Simulation summary

cubic Fe (Im-3m, no. 229), (100) cleavage through a layer of substitutional Sb on Fe sites, antimony sheet concentration 3.22/nm², equivalent to 1 in every 4 primitive planar cells, neutral supercell, split at an interlayer distance of 1.39 Å
functional: DFT (PBEsol)
unrelaxed E_sep (opening δ = 0.25 Å): 0.343 J m⁻²
unrelaxed E_sep (opening δ = 0.45 Å): 0.919 J m⁻²
unrelaxed E_sep (opening δ = 0.59 Å): 1.380 J m⁻²
unrelaxed E_sep (opening δ = 0.65 Å): 1.580 J m⁻²
unrelaxed E_sep (opening δ = 0.9 Å): 2.367 J m⁻²
unrelaxed E_sep (opening δ = 1.4 Å): 3.478 J m⁻²

cubic CoAl (Pm-3m, no. 221), brittle cleavage parallel to the (211) crystallographic plane, cleavage across an interplanar gap of 1.15 Å, exposing Co and Al atoms on each side
functional: DFT (r2SCAN)
remark: alternating moments, which are left out, would lower it
unrelaxed E_sep (opening δ = 1.4 Å): 4.278 J m⁻²
unrelaxed E_sep (opening δ = 1.9 Å): 5.110 J m⁻²
unrelaxed E_sep (opening δ = 2.6 Å): 5.671 J m⁻²
unrelaxed E_sep (opening δ = 3.6 Å): 5.950 J m⁻²
energy per unit area to pull the two halves far apart without relaxation: 6.038 J m⁻²

AlN (F-43m), cleavage on the (110) plane, cut between atomic planes 1.54 Å apart, with Al and N outermost on both sides
functional: DFT (r2SCAN)
unrelaxed E_sep (opening δ = 1.05 Å): 3.870 J m⁻²
unrelaxed E_sep (opening δ = 1.4 Å): 4.821 J m⁻²
unrelaxed E_sep (opening δ = 1.9 Å): 5.594 J m⁻²
unrelaxed E_sep (opening δ = 2.6 Å): 6.045 J m⁻²
unrelaxed E_sep (opening δ = 3.6 Å): 6.233 J m⁻²
energy per unit area to pull the two halves far apart without relaxation: 6.282 J m⁻²